Computed values

PBEsol ΔSCF on r2SCAN+rVV10 geometries gives a surface Mo atom (bonded to 10 Mo, and to C and Al of the adsorbate; 0.1 Å above the adsorbate-free surface's top heavy atom; one of 3 alike) beside intact adsorbed AlMe3 on bare Mo(110) (coverage 0.89 per nm²) (remark: its lab check passed, but had no case like this; at best metastable, as a reacted form is lower) a Mo 3d5/2 binding energy (referenced to the Fermi level, calibrated to one measured line) of 227.75 eV and a Mo 3d5/2 chemical shift referenced to the substrate's own Mo 3d5/2 line of -0.15 eV.